formula & space group & system & theory & remark & surface energy γ [J/m²] \\
\hline
Cr-Pd compound CrPd8 & I4/mmm & (110) surface, 11.6 Å thin film & DFT (r2SCAN) & not the ground state & 1.6 \\